RPBE run on Mn6BP (C2), (20-1) surface (remark: on (20−1), next to B and Mn) finished: RPBE energy of N2 fragments coadsorbed on neighboring sites = -0.47 eV
r²SCAN run on Ni2Pd (I41/amd), (114) surface finished: surface energy per unit area = 1.9 J m-2
r²SCAN run on orthorhombic HfNiSb (Pnma) finished: magnetic moment per atom = 0.0 μB/atom
HSE06 run on monoclinic Mn2CrO4 (C2/c) finished: magnetic moment per atom = 0.0 μB/atom [observed: Mn2CrO4 (spinel): saturation moment per atom 0.154 μB]
r2SCAN+rVV10 run on monoclinic Zr4AsTe5 (C2/m) finished: density = 6.57 g/cm^3, energy relative to the most stable decomposition products = 23 meV atom⁻¹, E_coh = 5.06 eV atom⁻¹, total density of states (TDOS) at E_F = 0.37 per eV per atom
r²SCAN run on trigonal Mn4Fe2Ga3 (P-3m1) finished: largest atomic magnetic moment = 3.47 μB, magnitude of the spin polarization at the Fermi level = 36 %, energetic preference for ferromagnetism over the lowest-lying alternative ordering = 19 meV per magnetic atom
r2SCAN+U run on Bi2NiMnO6 (C2/c), (111) surface finished: valence band maximum below the vacuum level = 5.2 eV
r²SCAN run on tetragonal Y2MgNi2 (P4/mbm), (310)-oriented surface, spin-paired calculation finished: surface energy per unit area = 1.2 J m-2
r²SCAN run on YGaN2 (Pna21), (100) surface finished: surface energy per unit area = 1.3 J m-2
r2SCAN+rVV10 run on Zn3TeSe2 (Imm2), (130) surface finished: surface energy per unit area = 0.6 J m-2
r²SCAN run on Ba3CoO5 (Pnma) finished: mean atomic volume = 18 Å^3/atom
r²SCAN run on rhombohedral ordered Hf0.25Zr0.75N (R-3m) finished: density = 8.83 g/cm^3, energy relative to the most stable decomposition products = 32 meV atom⁻¹, E_coh = 7.26 eV atom⁻¹, total density of states (TDOS) at E_F = 0.30 per eV per atom